DFT results

Cd2SnSe3S [Cm], Cm order with 50% unlike pairs; HSE06 hybrid DFT; energy relative to the ordered P1 structure: 60.26 meV per atom